First-principles data

Calculations on the band of the O-H stretch of hydrogen-bonded OH bonded to two Al and Ti (the lower in wavenumber of 2 such; one mode per cell) at the reacting site after the step O-SiMe3* + TiCl4 → O-TiCl3* + SiMe3Cl (earlier: SiMe3(NMe2) binds at O-H and loses NMe2 as HNMe2) on hydroxylated α-Al$_{2}$O$_{3}$(0001) surface with 15.3 bridging OH groups per nm² (1.4 nm² cell) with rev-vdW-DF2 (remark: not checked against measurements; the product may have lower forms) yield an IR intensity per cell with the field normal to the surface of 4.0 km/mol.

With RPBE ΔSCF on r2SCAN+rVV10 geometries, we obtain for a surface Cu atom (bonded to 9 Cu, and to O of the adsorbate; 0.1 Å above the adsorbate-free surface's top heavy atom; one of 4 alike) beside the adsorbed product of the step O2 → O* + O* (O2 dissociates at its O-O bond) on clean Cu(111) (coverage 1.14 per nm²) (remark: the product may have lower forms) a BE(Cu 2p3/2) relative to the Fermi edge with single-line experimental calibration of 932.41 eV and a Cu 2p3/2 relative binding energy (substrate line set to zero) of -0.40 eV.

Calculations on PH$_{3}$ adsorbed on Ge(110)-(1×1)-H with monolayer H termination of the top Ge atoms (coverage 0.74 per nm², intact) with RPBE-D3//r2SCAN+rVV10 (remark: not checked against measurements) yield an adsorption energy E$_{ads}$ (negative = exothermic) of -0.16 eV.

With PBEsol ΔSCF on r2SCAN+rVV10 geometries, we obtain for a Ru atom (in C5H5O3Ru; bonded to 3 C, and to 2 O of the surface) of the adsorbed product of the step O-Ru(C5H5)* + O3 → O-Ru(C5H5O3)* (earlier: RuCp2 binds at O-H and loses Cp as CpH) on (101)-oriented α-cristobalite SiO$_{2}$ with a single-silanol surface concentration of 4.9 × 10¹⁴ cm⁻² (coverage 0.61 per nm²) (remark: not checked against measurements; the product may have lower forms; about the mean of a spin-split line; less sure for a transition metal in a compound) a core-level Ru 3d5/2 binding-energy shift (relative to Ru bonded to 10 C in gaseous RuCp2) of 0.85 eV.

With r2SCAN, we obtain for interstitial W in monoclinic HfO2 (P21/c) (charge 0, atom: Hf with 7 O at 2.11 to 2.25 Å and 1 W at 2.63 Å, 2.6 Å from the defect) (remark: the ground state's spin is unsure) a ground-state Bader charge of Hf of 2.35 e.

Calculations on CHCOH/Rh(100) with RPBE//rev-vdW-DF2 (remark: the same calculation in rev-vdW-DF2 missed its lab check on binding energies) yield a Gibbs adsorption energy within the harmonic approximation at 200 °C and 10 Pa of -1.71 eV, a Gibbs adsorption energy within the harmonic approximation at 300 °C and 10 Pa of -1.43 eV and a Gibbs adsorption energy within the harmonic approximation at 400 °C and 10 Pa of -1.15 eV.

Calculations on chromium incorporated on the silicon sublattice in zircon-type ZrSiO$_{4}$ (with the pure elements as reservoirs) with HSE06 (remark: a hybrid suits this metal reservoir poorly; not checked against measurements) yield a midgap formation energy of 3.69 eV, a ground-state defect charge for E$_{F}$ − E$_{V}$ = E$_{g}$/2 of 0.00 e, a defect formation energy at the valence band maximum (q = +2) of 0.57 eV, a defect formation energy at the valence band maximum (q = +1) of 1.76 eV, a defect formation energy at the valence band maximum (q = 0) of 3.69 eV and a defect formation energy at the valence band maximum (q = -1) of 7.44 eV.

Calculations on the first transition state for Si-N bond cleavage in the silicon nitride cluster model Si(OH)$_{3}$-NHSiH$_{3}$ by HF in water (2 further explicit waters, etchant at 1 mol/L, associative path; at this point: Si-F forms) with B3LYP-D4/C-PCM yield a length of the Si–N bond to the leaving group of 1.853 Å, an imaginary frequency magnitude of 105 cm⁻¹, a length of the forming Si–F bond of 2.557 Å and a ∠(incoming group···central atom–leaving group) of 171 degrees.